Compound & Space group & System & Theory & Work function [eV] & measured \\
\hline
magnesium nickel arsenide Mg₃Ni₇As₄ & C2/m & (112) facet, no spin & r2SCAN & 4.5 & - \\
Mn2CoAl2B2 & Cmmm & (111) surface & r2SCAN & 4.8 & - \\
Cu₂SnSe₂S & Cmc2₁ & (010) facet & r2SCAN & 5.1 & - \\
scandium manganese germanide Sc₃Mn₄Ge₄ & Immm & (015) facet & r2SCAN & 3.9 & - \\
Ca₅Al₂ intermetallic & Ibam & (101) facet & r2SCAN & 2.9 & - \\
ZrCuSn intermetallic & Pnma & (112) facet & r2SCAN & 4.3 & - \\
iron germanide Fe₁₃Ge₂ & C2/m & (010) facet & r2SCAN & 4.6 & - \\
barium platinum sulfide BaPt₂S₃ & P4₁2₁2 & (103) facet & r2SCAN & 4.6 & - \\
Sr₂ZnGeSi₂ & P6₃/mmc & (101̄3) facet & r2SCAN & 3.5 & - \\
CrB-type tungsten monoboride & - & (130) facet & r2SCAN & 4.8 & - \\
MgPt & P213 & (100) surface & r2SCAN & 4.1 & - \\
Cu₂ZrSn intermetallic & P6₃/mmc & (112̄1) facet & r2SCAN & 4.3 & - \\
manganese cobalt arsenide MnCoAs & Pnma & (101) facet & r2SCAN & 4.2 & - \\
lutetium iron boride LuFeB₄ & Pbam & (211) facet & r2SCAN & 4.2 & - \\
titanium nickel germanide Ti₄Ni₄Ge₇ & I4/mmm & (310) facet, no spin & PBEsol & 4.5 & - \\
europium iridium silicide EuIr₂Si₂ & I4/mmm & (105) facet & r2SCAN & 3.3 & - \\
tantalum oxide Ta₃O₈ & Pmma & (201) facet & r2SCAN & 7.4 & - \\
hafnium titanium arsenide HfTi₃As₂ & I4mm & (110) facet & r2SCAN & 3.8 & - \\
lanthanum tantalum nitride La₃Ta₂N₆ & I4/mmm & (101) facet & r2SCAN & 2.5 & - \\
TiV₅ intermetallic & P1̄ & (110) facet & r2SCAN & 3.8 & - \\
hafnium titanium nitride Hf₃TiN₄ & R3̄m & (011̄5) facet & r2SCAN & 3.0 & - \\
NiAl3 & Pnma & (110) surface, no spin & r2SCAN & 4.2 & - \\
palladium gold germanide Pd₆Au₅Ge & Immm & (121) facet & r2SCAN & 4.9 & - \\
niobium vanadium silicide Nb₄V₂Si₅ & Ibam & (211) facet & r2SCAN & 4.0 & - \\
barium platinum arsenide BaPtAs₂ & Cmcm & (001) facet & r2SCAN+rVV10 & 3.5 & - \\
B2 iron rhodium & Pm3̄m & (211) facet & r2SCAN & 4.3 & - \\
cerium chromium nitride CeCrN₂ & Pnma & (001) facet & PBEsol & 3.5 & - \\
HfCuGa & P63/mmc & (11-24) surface & r2SCAN & 4.1 & - \\
Mn₅Ga intermetallic & Cmmm & (131) facet & r2SCAN & 4.4 & - \\
AlB2-type manganese diboride & - & (101̄1) facet & r2SCAN & 4.8 & MnB2 (P6/mmm): work function = 4.14 eV (probably effective work function, thermionic emission) \\
hafnium beryllium silicide Hf₂BeSi & P2₁/m & (100) facet & r2SCAN & 3.1 & - \\
La₂Rh₂Sn intermetallic & C2/c & (111̄) facet & r2SCAN & 3.2 & - \\